DFT results

TiCu2Al (Fm-3m), at 8 GPa
functional: PET-OMAD-S (machine-learned potential)
G_VRH: 60.17 GPa
Hill-averaged Young's modulus: 161.2 GPa
elastic constant C11: 198.2 GPa
elastic constant C12: 152.8 GPa
elastic constant C44: 112.8 GPa
Poisson's ratio ν_H in the Hill approximation: 0.340

cubic Laves phase LaRu2
functional: SCAN
calculated band gap E_g: 0.00 eV
experimental value: band gap = 0 eV (Laves, a metal, no gap)

tetragonal AgBaFTe (P4/nmm)
functional: DFT-PBEsol
heat of formation: -2.00 eV atom⁻¹

cubic Be-Pt compound Be5Pt (F-43m)
functional: DFT-PBEsol
G_VRH: 169.4 GPa
Hill-averaged Young's modulus: 384.1 GPa
elastic constant C11: 411.9 GPa
elastic constant C12: 56.27 GPa
elastic constant C44: 164.0 GPa